crystal & case & method & remark & result \\
\hline
type-B CoSi2(111)/Si(111) contact with Ni dopant on the interfacial Co site & 1.95 × 10¹⁴ atoms per square centimeter & hybrid DFT (HSE06) & the contact is strongly strained; an idealized interface; the same calculation in r2SCAN failed its lab check & segregation energy (from the interior of CoSi2) 0.62 eV \\
TiN(001) on Nb2O5(111) (B-type pentoxide structure) & - & r2SCAN+rVV10 & - & spacing 1.90 Å \\